First-principles data

crystal  symmetry  case  method  remark  E_vac − E_CBM [eV]
GeSb₂Se₂Te₂  R3m  sheet, layer count 1  optB88-vdW  doubtful  4.94